Calculated properties

Within rev-vdW-DF2, HfTi3C2N2 (P4mm) is found to have a mean density of states in a window of roughly ±0.4 eV centred on EF of 0.292 states/eV per atom.
Y substituting for Mg in MgAl2O4 spinel (Fd-3m) (1 in 8) was studied in PBEsol+U+SOC (remark: doubtful), where its net μ_spin per cell equals 0.000 μB and its max. atomic spin moment ms equals 0.000 μB.
A (010) slab of Hf3TaNb2C6 (C2/m) (9.6 Å film) was studied in BEEF-vdW (remark: doubtful: it includes the strain energy of another functional's geometry), where its E_surf equals 3.41 J/m^2.
Within HSE06, the (001) surface of ScSeS (C2/m) (20.2 Å film) is found to have an E_surf of 0.32 J/m^2.
Ba2CdSb2 (Ibam) was studied in r2SCAN, where its ΔHf equals -1.08 eV atom⁻¹.
Within PBEsol, Zn_Al in Zr5AlC2 (P-6m2) (1 in 4) is found to have a mean density of states in a window of roughly ±0.4 eV centred on EF of 0.639 states/eV per atom.
Within BLYP, a neutral Se-on-Ag antisite (site 1 of 2) in MgAg2TeSe4 (Imma) (32-atom cell, from the pure elements) (remark: doubtful: it includes the strain energy of another functional's geometry) is found to have an E_form of 0.72 eV.
A (10-10) slab of Ru2RhAl3 (P-3m1) (7.3 Å film) was studied in r2SCAN, where its mean nearest-neighbour distance equals 2.514 Å, its slab thickness d between the centres of the outermost atoms equals 5.924 Å and its minimum atomic pair distance r_min equals 2.493 Å.
A neutral Mn-on-Si antisite in CeMnSi (P4/nmm) (24-atom cell, from the pure elements) was studied in PBEsol, where its E_form equals 2.37 eV.
A film with its surfaces parallel to the (11-20) planes of GaAl3P3As (about 10 Å thick (on the ordered crystal's own axes)) was studied in HSE06, where its computed lowest direct bandgap equals 2.513 eV.
A (010) slab of FrPbBi (Imm2) (10.8 Å film) was studied in r2SCAN, where its ionisation energy equals 3.43 eV.
Within HSE06, LiCaTlSn (F-43m) is found to have a computed band gap of 0.21 eV.